First-principles data

Calculations on ScLu2AlO6 (C2/m) with DFT (r2SCAN) yield an enthalpy of formation of -3.68 eV/atom.
Calculations on rhombohedral CaSb2HfO6 (R3, rhombohedral) with TM yield an enthalpy of formation of -2.38 eV/atom.
With PET-OMAD-S (machine-learned potential), we obtain for CaCdBi (I4/mmm) a bulk modulus B_0 of 42 GPa.
With TASK, we obtain for monoclinic gallium niobate (P2/c, monoclinic) (remark: doubtful) a hole conductivity effective mass (directional harmonic mean) of 2.215 mₑ.
Calculations on Ba2LaTaSe6 (R-3) with vdW-DF2 yield a hole conductivity effective mass (directional harmonic mean) of 0.389 mₑ, an elastic stiffness constant C11 of 75.23 GPa, an elastic stiffness constant C12 of 41.57 GPa, an elastic stiffness constant C13 of 28.87 GPa and an elastic stiffness constant C33 of 57.18 GPa.
With HISS, we obtain for monoclinic intermetallic V5Ni (P2/m, monoclinic) ((001) biaxial strain, ε = +0.5%) an atomic volume of 12.5 A^3/atom.
With r2SCANh, we obtain for orthorhombic MgZnTe2 (magnesium zinc telluride) (Pmc2_1, orthorhombic) ((100) biaxial strain, ε = +1.2%) a calculated E_g of 2.60 eV.
Calculations on monoclinic ScB3N4 (Pm, monoclinic) with DFT (PBEsol) yield an enthalpy of formation of -1.06 eV/atom.
Calculations on trigonal PbZrP2O8 (P-3m1, trigonal) (using the BaZrP2O8 cell parameters) with hybrid DFT (HSE06) yield a lowest optical-branch frequency at the BZ center (negative for an imaginary mode) of -86.46 cm^-1.
Calculations on PdCl3F (Cm) with r2SCAN+SOC yield an enthalpy of formation of -0.63 eV/atom.
Calculations on orthorhombic intermetallic Sc3NiCu2 (Cmmm, orthorhombic) ((001) biaxial strain, ε = +1.5%) with r2SCAN+rVV10 yield a DOS near E_F (about ±0.2 eV) of 0.644 states/eV per atom, an E(ε) − E(0) of 3.356 meV/atom and an avg. in-plane stress (+ = tension) of 2.201 GPa.
Calculations on trigonal SrRuTeO6 (P312, trigonal) (-1.6% axial strain in the [0001] direction) with mBJ yield a maximum local spin moment of 1.550 μB.
Calculations on rhombohedral CdHgSTe (R3m, rhombohedral) ((10-10) biaxial strain, ε = -3.6%) with r2SCAN+D3(BJ)-ATM yield an E(ε) − E(0) of 15.54 meV/atom and an avg. in-plane stress (+ = tension) of -2.333 GPa.
With PBEsol on HSE06 bands + SOC, we obtain for cubic intermetallic NbRhPb (F-43m, cubic) a directionally averaged electron mobility at 300 K of 482.8 cm²/(V s).
With r2SCAN+rVV10, we obtain for rhombohedral Pb4GeS4Se (R3m, rhombohedral) (using the Pb4SnS4Se cell parameters) a calculated E_g of 0.68 eV.
Calculations on orthorhombic BiGaO3 (bismuth gallium oxide) (Pmc2_1, orthorhombic) with DD-RSH-CAM yield a calculated E_g of 4.33 eV.